Computed values

Q: What does PBEsol give for a (010)-oriented surface of TiMo [Cmmm, #65] (6.9 Å thick film)?
A: The surface formation energy is 2.42 J m⁻².

Q: What does PBEsol give for the (10-10) surface of Au2CuSn3 [P-3m1] (7.4 Å film)?
A: The surface formation energy is 0.81 J m⁻².

Task: estimate the LDA result for a (11-20)-oriented surface of Ag₂F [P-3m1, #164] (7.2 Å thick film).
Answer: surface formation energy 1.01 J m⁻²

Task: estimate the r2SCAN result for the (100) surface of CdHgSe2 [Pmn21] (11.0 Å film).
Answer: surface formation energy 0.23 J m⁻²

Q: What does PET-OMAD-S (machine-learned potential) give for a (010)-oriented surface of ordered PbS₀.₂₅Se₀.₂₅Te₀.₅ [C2/m, #12] (8.8 Å thick film)?
A: The surface formation energy is 0.32 J m⁻².

Task: estimate the PET-MAD-S 1.6 (machine-learned potential) result for a (110)-oriented surface of rock-salt BaTe (7.5 Å thick film).
Answer: surface formation energy 0.62 J m⁻²

Q: What does PET-OMAD-S (machine-learned potential) give for a (010)-oriented surface of Hf₂Zr₃C₂N₃ [Immm, #71] (9.1 Å thick film)?
A: The surface formation energy is 1.58 J m⁻².

Task: estimate the MACE-MPA-0 (machine-learned potential) result for a (10-10)-oriented surface of hcp Ru (9.4 Å thick film).
Answer: surface formation energy 2.86 J m⁻²